First-principles data

We ran r²SCAN on the defect complex of Si_Al with off-centre O_Ni in NiAl in #221 (CsCl-type, supercell with 108 lattice sites) and found that its Si–O distance in the lowest-energy configuration found is 3.79 angstrom. When Sn incorporated on the Al sublattice in Ru₂Al₃ in #139 (most favorable crystallographically distinct site) is calculated with PBEsol on r²SCAN geometries (remark: not checked against measurements), the heat of solution of tin (references: bulk Sn and bulk Al) is 1.05 eV. When an In atom (bonded to 5 O at 2.10 to 2.18 Å) in amorphous mixed oxide of indium, gallium and zinc in the atomic proportions 2:1:3 (quenched sample no. 3, free of defects) is calculated with r²SCAN with semicore states (remark: such values missed their lab check, which had only other elements; a learned potential made the glass), the C_Q(¹¹⁵In) is 233 MHz. When the first transition state in the aqueous cleavage of the Si-Sb bond of SiH2(OH)-SbH2 (a cluster model of antimony-doped silicon) by HF with H3O⁺ (3 further explicit waters, etchant at 1 mol/L, its parts already together, associative path; at this point: Si-F forms and H transfer) is calculated with B3LYP-D4/C-PCM, the distance between the central Si and the leaving Sb is 2.599 angstrom, the modulus of the imaginary frequency ω_i is 213 cm⁻¹, the length of the partially formed Si-F bond is 2.134 angstrom and the angle between the incoming and leaving groups at the reaction center is 89 deg.